Computed values

[r2SCAN] HfP₂O₇ [Pnnm, #58]: ΔE_hull = 20 meV atom⁻¹, cohesion energy = 6.17 eV per atom, ρ = 3.78 g/cm³, ΔE_f with SOC = -2.864 eV per atom [measured: HfP2O7 (Pa-3): density = 4.278 g/cm³ (X-ray)]
[r2SCAN] ordered Hf₀.₅Zr₀.₅Nb [Cmm2, #35]: hyperbolic window width = 0.00 eV, average imaginary part of the interband relative permittivity (800–2500 nm) = 56